First-principles data

formula	symmetry	case	theory	remark	κel at room temperature from the Wiedemann–Franz relation [W/m-K]	phononic part of the thermal conductivity for heat flow along the crystallographic a axis [W/m-K]	κL along b [W/m-K]	c-axis lattice thermal conductivity [W/m-K]
Ti2CN	P4/mmm, tetragonal	at 300 K	r²SCAN	metallic, and in good metals electrons carry most of the heat; the lattice part leaves out scattering by electrons, so may be too high	48	37	37	36